r2SCAN gives tetragonal Os2SrGe2 (I4/mmm) a volumetric mass density of 10.65 g/cm^3, an energy relative to competing phases of 82 meV/atom, a cohesive energy of the solid of 5.42 eV per atom and a density of states at the Fermi level of 0.52 per eV per atom.
r2SCAN predicts that orthorhombic NH4BF4 (Pnma) has a ΔHf of -1.9 eV per atom.
r2SCAN predicts that CaLa2Bi2Te3 (I4/mmm) has a volume of 33 Å³/atom.
r²SCAN+rVV10 gives triclinic In2Hg3Se5I2 (P1) an electron density-of-states effective mass of 0.14 mₑ, an electron effective mass in the lightest direction of 0.15 mₑ, an effective electron mass mn* in the direction of largest mass of 0.16 mₑ, an energy separation to the next conduction band at the CBM of 2.15 eV, a hole DOS mass of 1.86 mₑ and a smallest principal effective mass of holes of 0.74 mₑ.